Computed values

Q: What does DFT-r2SCAN give for Cm6TeO12 [R-3]?
A: The rigidity modulus is 61.7 GPa, the Young's modulus is 161 GPa, the negative ratio of transverse to axial strain is 0.31, the mass per unit volume is 10.5 g/cm^3, the bulk modulus B is 139 GPa and the universal anisotropic index is 0.05.

Q: What does r2SCAN+rVV10 give for LaY₆Te₈ [Fm3̄m, no. 225]?
A: The ε_2^inter(0.5 eV) is 16, the ε_2^inter(0.75 eV) is 4.4, the ε_2^inter(1 eV) is 2.0, the ε_2^inter(1.25 eV) is 1.4, the ε_2^inter(1.5 eV) is 1.6 and the ε_2^inter(2 eV) is 1.9.